compound; case; method; remark; result
gas-phase protolysis YCp3 + HCl → YCp2Cl + CpH; -; PW6B95-D3(BJ)//ωB97X-D3(BJ); the same calculation in ωB97M-V missed its lab check on activation energies; ΔH‡(298 K) relative to separated reactants on the singlet surface -13.1 kJ/mol
α-Al2O3; interstitial molybdenum (Mo_i), net magnetization 1 μB (q = +5), 2 μB (q = +4); r2SCAN; "the same atoms are lower as another defect; an unsure charge correction; one charge would lose its carrier to a band; such values missed their lab check"; full width at half maximum of the emission band at 0 K for electron capture at charge +5 0.72 eV